Zr₄C₂SbS (space group P6̄m2, no. 187), Hf_Zr (site 1 of 2), site fraction 1/16 | GGA-PBEsol | substitution energy E_sub 0.1 eV
Ba2TiO4 (space group P21/c), Bi substituting for Ba (8-fold site), 1 in 8 | optB88-vdW (remark: doubtful: it includes the strain energy of another functional's geometry) | substitution energy E_sub 6.3 eV
Mg3N2 (space group Ia-3), Sn substituting for Mg, 1 in 24 | GGA-PBEsol | substitution energy E_sub 3.1 eV
NbS (space group P3̄m1, no. 164), C_S, site fraction 1/18 | MACE-MPA-0 (machine-learned potential) | substitution energy E_sub 1.2 eV
Fe3Al (space group Fm-3m), Cr substituting for Al, 1 in 8 | r²SCAN (remark: doubtful) | substitution energy E_sub 0.9 eV
famatinite Cu₃SbS₄ (space group I4̄2m, no. 121), P_Sb, site fraction 1/4 | MACE-MPA-0 (machine-learned potential) | substitution energy E_sub -0.2 eV
A15 W, Ta_W (12-fold site), site fraction 1/32 | HSE06 (remark: doubtful: it includes the strain energy of another functional's geometry) | substitution energy E_sub 0.2 eV
Sr₄As₂Te (space group I4₁/amd, no. 141), Sn_As, site fraction 1/8 | r2SCAN+D3(BJ)+SOC (remark: doubtful) | substitution energy E_sub 2.7 eV
Sn₃PtS₃Se₅ (space group P3m1, no. 156), Bi_Sn (site 2 of 3), site fraction 1/9 | HSE06 (remark: doubtful: it includes the strain energy of another functional's geometry) | substitution energy E_sub 1.4 eV
Pd₃Bi₃Sb (space group R3̄, no. 148), As_Bi, site fraction 1/12 | vdW-DF-C09 (remark: doubtful: it includes the strain energy of another functional's geometry) | substitution energy E_sub 0.3 eV
Fe₅Pt₄Ni₄ (space group P1̄, no. 2), Co_Fe (next to 4 Fe, 3 Ni and 5 Pt), site fraction 1/10 | PET-OMat-S (machine-learned potential) | substitution energy E_sub 0.0 eV
Fe₂TlSe₂ (space group I4/mmm, no. 139), Cu_Fe, site fraction 1/10 | WC (remark: doubtful: it includes the strain energy of another functional's geometry) | substitution energy E_sub -0.2 eV
Sr₂Pd₄InAs₃ (space group C222, no. 21), Pt_Pd (site 1 of 3), site fraction 1/12 | r²SCAN | substitution energy E_sub 0.1 eV
Tl₂Cu₂ZrS₄ (space group P1̄, no. 2), P_S (3-fold site), site fraction 1/12 | HSE06 | substitution energy E_sub 2.2 eV
MoSTe, Re_Mo (8-fold site) in a sheet, site fraction 1/12 | r²SCAN | substitution energy E_sub 1.5 eV
AgCu₆ (space group I4/mmm, no. 139), Au_Ag, site fraction 1/5 | r2SCAN+SOC (remark: doubtful: it includes the strain energy of another functional's geometry) | substitution energy E_sub -0.4 eV
LaYRuPd (space group F4̄3m, no. 216), Ag_Ru, site fraction 1/8 | r²SCAN (remark: doubtful) | substitution energy E_sub -0.3 eV
MgCd₂Zn₃Se₆ (space group Cm, no. 8), Ga_Cd (site 2 of 2), site fraction 1/6 | r²SCAN (remark: doubtful) | substitution energy E_sub 1.2 eV
Ba₂PtZn₃Ga₄ (space group P4̄m2, no. 115), Ag_Pt, site fraction 1/4 | HSE06 | substitution energy E_sub 1.4 eV
BaPtCu (space group P6̄m2, no. 187), Ga_Pt, site fraction 1/8 | PET-OMat-S (machine-learned potential) | substitution energy E_sub 0.7 eV
In₂Si₂O₇ (space group C2/m, no. 12), Hf_In, site fraction 1/6 | HSE06 (remark: doubtful: it includes the strain energy of another functional's geometry) | substitution energy E_sub -3.6 eV
alpha-MgAgSb, Te_Sb, site fraction 1/8 | PET-OMAD-S (machine-learned potential) | substitution energy E_sub -0.2 eV
LaLuCu₂O₂Se₂ (space group P4mm, no. 99), As_Se (site 2 of 2), site fraction 1/8 | SevenNet-0 (machine-learned potential) | substitution energy E_sub 0.9 eV
GaAlBN₃ (space group P2₁, no. 4), Ge_B, site fraction 1/6 | GGA-PBEsol (remark: doubtful: the cell isn't fully relaxed) | substitution energy E_sub 4.7 eV